cesium calcium oxide CsCa₃O (Amm2) by r²SCAN => net spin moment 0.00 μ_B/atom
BaY2GeO3N2 (Fmmm) by PBE0 => computed bandgap 4.14 eV
barium aluminum tantalate (Fm-3m) by HSE06 => computed bandgap 5.24 eV
cobalt aluminum oxide (Fd-3m) by r2SCAN+U => magnetic energy difference ΔE = E_other − EFM (lowest-energy other order) -11 meV per magnetic atom